Simulation summary

Compound & Symmetry & System & Method & Remark & Result \\
\hline
Sr₅PtAg₂ intermetallic & P1̄, triclinic & Pt-site Pd, sublattice concentration 1/4 & SevenNet-l3i5 (machine-learned potential) & - & substitution energy 0.66 eV \\
ordered IrNiCuAl₀.₅Ga₂.₅ & I4mm, tetragonal & - & SevenNet-0 (machine-learned potential) & doubtful: it relaxed to a cell whose proportions differ from the given one's by over 8% & volume 13.6 Å³ per atom \\
BaMgPdAl intermetallic & R3m, rhombohedral & (112̄0) slab, 4.5 Å slab & r²SCAN & - & work function 3.11 eV \\
rock-salt NZr & Fm3̄m, cubic & - & GGA-PBEsol & - & reflectance at 589 nm 93.44 %; refractive index at 589 nm 0.185; extinction coefficient at 589 nm 3.139; refractive index at 193 nm 2.563; extinction coefficient at 193 nm 1.802 \\
SSe₇Sn₃Ta & Pm, monoclinic & - & rev-vdW-DF2 & - & density of states within about 0.4 eV of the Fermi level 0.213 states/eV per atom \\
manganese gallium silicide Mn₂Ga₂Si & - & thin film exposing the (0001) face, film thickness ~10 Å, plane indexed on the ordered lattice, In replacing the outermost Ga atoms & HSEsol & - & density of states within about 0.2 eV of the Fermi level 0.466 states/eV per atom; spin polarisation near the Fermi level -50.45 %; largest spin moment on one atom 3.459 μB \\
Hf₂N₂Se & P6₃/mmc, hexagonal & (112̄0) slab, 3.6 Å slab & HSE & - & surface energy 1.30 J/m² \\
sodium magnesium tin selenide Na₂MgSnSe₄ & I4̄, tetragonal & (100) slab, 13.8 Å slab & HISS & - & computed smallest direct gap 2.959 eV \\
ordered Sn₀.₇₅Ge₀.₂₅SSe & - & S-site Cl (site 3 of 4) in a sheet, sublattice concentration 1/12 & optPBE-vdW & doubtful & work function 5.52 eV \\
copper iridium sulfide CuIrS₂ & R3̄m, rhombohedral & - & HSE & - & computed smallest direct gap 2.357 eV \\
Ba3In2AsP3 & Cm & - & SevenNet-0 (machine-learned potential) & - & volume 31.0 Å³ per atom \\
CuH & P63mc & (11-20) surface, 5.7 Å film & LDA & - & electron affinity 3.79 eV \\
AuSnBi intermetallic & F4̄3m, cubic & - & r2SCAN-L & - & computed band gap 0.00 eV \\
CsHNaP & P3m1, trigonal & - & HSE & - & computed widest gap near the Fermi level 1.887 eV; computed gap between filled and empty levels 1.887 eV \\
chromium gallium antimonide CrGa₂Sb₂ & Ibam, orthorhombic & - & r²SCAN & - & volume 20.7 Å³ per atom \\
BGeNb₂ & P6₃/mmc, hexagonal & neutral vacant Ge site, supercell size: 32 atoms & GGA-PBEsol & doubtful & density of states within about 0.4 eV of the Fermi level 0.513 states/eV per atom \\